Calculated properties

Task: estimate the DFT-r2SCAN result for La2FeAgC (P4/mmm).
Answer: maximum ρλ over the transport axes 33.6 ×10⁻¹⁶ Ω m²

Task: estimate the DFT-r2SCAN result for YPd4CuIn2 (R-3m).
Answer: maximum ρλ over the transport axes 19.8 ×10⁻¹⁶ Ω m²